Computed values

compound	symmetry	system	functional	remark	result
Au$_{2}$Ag$_{4}$Sn$_{3}$	No. 2	-	GGA-PBEsol	-	energy of formation -0.06 eV/atom
FePd$_{4}$Mn$_{4}$	No. 12	-	PET-OMat-S (machine-learned potential)	not the ground state	shear modulus (Hill average) 43.39 GPa; Young's modulus (Hill average) 115.6 GPa; Poisson's ratio (Hill average) 0.332; longitudinal speed of sound in a polycrystal 4.434 km/s; transverse speed of sound in a polycrystal 2.223 km/s; elastic Debye temperature 302.8 K
Mn$_{5}$Sn$_{6}$	No. 71	-	GGA-PBEsol	not the ground state	lowest optical phonon at the zone centre (negative if imaginary) -28.55 cm⁻¹
SrZrSe$_{3}$	No. 62	-	r²SCAN	-	volume 26.3 Å³/atom
Sr$_{3}$SnF$_{2}$	No. 63	at 1 GPa	r²SCAN	-	lattice constant a 9.502 Å; lattice constant b 12.38 Å; lattice constant c 5.517 Å; density 4.293 g/cm³; mean distance to the nearest neighbour 2.609 Å; mean distance from the Sr site to its first shell of neighbours 2.435 Å
Cs$_{2}$ZnSi	No. 63	-	r²SCAN	-	hole mass (harmonic mean over directions) 0.623 m_e
Fe$_{6}$GaAl$_{5}$	No. 65	spins alternating (001) planes	GGA-PBEsol	-	net moment 0.00 μB/atom
WRu$_{5}$Si$_{4}$	No. 123	-	SevenNet-0 (machine-learned potential)	-	elastic constant C44 49.00 GPa; Poisson's ratio (Hill average) 0.405; longitudinal speed of sound in a polycrystal 5.901 km/s; transverse speed of sound in a polycrystal 2.362 km/s; elastic Debye temperature 336.6 K